Simulation summary

1. 2H-YCuO2: r²SCAN bulk modulus 128 GPa
2. La3Ge2Si2 (C2/m), compare: mixture: GGA-PBEsol V_0 (PBEsol) 24.01 Å^3/atom, E_f (PBEsol) -0.816 eV per atom
3. (010) AlAsSe3 surface (Cmc21): r2SCAN+rVV10 γ_surf 0.14 J/m^2
4. PbS2 (lead(IV) sulfide) (P-3m1): r2SCAN+rVV10 density ρ 6.18 g/cc, energy relative to the most stable decomposition products 359 meV atom⁻¹, cohesive energy (E_coh) 3.17 eV per atom
5. (110) In2GeI8 surface (C2/m): r2SCAN+rVV10 γ_surf 0.10 J/m^2
6. NaSrAsS4 (Ama2): a photovoltaic cell's simulation (drift-diffusion, with HSE06's gap and AMSET on r2SCAN's bands) η_PV (405 nm laser illumination) 11.4 %, fill factor under 405 nm laser illumination 51 %, J_sc/P_in (405 nm laser) 105 mA/W, Voc (405 nm laser) 2.13 V
7. LiV2N3 (C2/m): r²SCAN density ρ 5.02 g/cc, energy relative to the most stable decomposition products 6 meV atom⁻¹, cohesive energy (E_coh) 5.35 eV per atom, electronic density of states at the Fermi level N(E_F) 0.41 per eV per atom
8. delafossite CuFeO2 (R-3m): spin-polarised G₀W₀@r2SCAN r²SCAN-based G₀W₀ offset of the lowest unoccupied d level above the conduction band edge 0.00 eV